First-principles data

GAM predicts that the LaZnAsN(11-20) surface (P6_3mc) (4.0-Å-thick slab) (remark: doubtful: it includes the strain energy of another functional's geometry) has a surface energy γ of 0.5 J m-2.

PET-MAD-S 1.6 (machine-learned potential) predicts that the ZrPo(10-10) surface (P6_3/mmc) (16.3-Å-thick slab) has a surface energy γ of 0.5 J m-2.

PBEsol predicts that the chromium antimony trisulfide(0 0 1) surface (Pnma) (6.3-Å-thick slab) has a surface energy γ of 0.2 J m-2.

HSE06 predicts that the Ga5AlN3Sb3(0 1 0) surface (Cm) (11.1-Å-thick slab) has a surface energy γ of 0.3 J m-2.

PBEsol predicts that the ordered ScP0.5As0.5(11-20) surface (R-3m) (7.5-Å-thick slab) has a surface energy γ of 1.6 J m-2.

MS1 gives the (110) surface of La2AuP2O (C2/m) (4.0 Å film) (remark: doubtful: it includes the strain energy of another functional's geometry) a surface energy γ of 0.8 J m-2.

r²SCAN gives the Cs3Cl2Br(11-20) surface (P-3m1) (9.9-Å-thick slab) a surface energy γ of 0.2 J m-2.

EAM (force field) predicts that the TiCoAgAl(1 1 0) surface (P4mm) (4.0-Å-thick slab) has a surface energy γ of 1.4 J m-2.

mBEEF gives the RuRhPtAl3(0 1 0) surface (Amm2) (6.2-Å-thick slab) (remark: doubtful: it includes the strain energy of another functional's geometry) a surface energy γ of 2.3 J m-2.

EAM (force field) predicts that the (110) surface of Ti3Mo2Pt (P4/mmm) (6.7 Å film) has a surface energy γ of 1.7 J m-2.

r²SCAN gives the AgMnSe2(11-20) surface (R3m) (5.5-Å-thick slab) (remark: not the ground state) a surface energy γ of 0.4 J m-2.

r²SCAN gives the Hf4GaGeC2(11-20) surface (P-6m2) (4.9-Å-thick slab) a surface energy γ of 2.3 J m-2.

HSEsol predicts that the La4RhPd(1 0 1) surface (P4/mcc) (9.5-Å-thick slab) (remark: doubtful: it includes the strain energy of another functional's geometry) has a surface energy γ of 0.8 J m-2.

PET-OMat-S (machine-learned potential) gives the Au4Ag5(1 1 0) surface (I4/mmm) (6.1-Å-thick slab) a surface energy γ of 0.8 J m-2.

PBEsol+D3(BJ) gives the Bi2Sb2Te3(11-20) surface (R-3m) (4.4-Å-thick slab) (remark: doubtful: it includes the strain energy of another functional's geometry) a surface energy γ of 0.6 J m-2.

r²SCAN gives the Ru6Al5P(0 0 1) surface (Immm) (12.5-Å-thick slab) a surface energy γ of 2.5 J m-2.